First-principles data

Ga<sub>4</sub>SnSb<sub>2</sub>Se in I-42m, No. 121 by r²SCAN+rVV10 → V/N 27.5 Å^3/atom
CoSb2-type IrN<sub>2</sub>, Pd<sub>i</sub> defect by DFT (r2SCAN) → change in cell volume induced by one extra palladium atom 20.9 Å3, difference in total cell magnetic moment (with minus without one interstitial Pd atom) 0.00 μB
Sc<sub>3</sub>InS<sub>6</sub> in C2/c, No. 15 by DFT (r2SCAN) → E<sub>b</sub> (hydrogenic donor) 39.8 meV, donor Bohr radius 8.6 Å, static dielectric constant for point-charge screening 20.4
AlB15Se16 in Cm by a fit to the RPA's screening (on r²SCAN's bands) → range-separation parameter of the model dielectric function 1.28 Å⁻¹